Computed values

AuCu2In4(100) (C2/m), 7.1 Å film; mBEEF (remark: doubtful: it includes the strain energy of another functional's geometry); surface energy γ: 0.8 J/m²
InAu2SnBi (C2/m), (010) surface, 4.4 Å film; r²SCAN; calculated band gap E_g: 0.0 eV
YFe4Ge2 (P42/mnm); GGA-PBEsol; net magnetization: 0.5 μ_B/atom
MgTaIrZn(110) (F-43m), 4.4 Å film; GAM (remark: doubtful); WF: 3.8 eV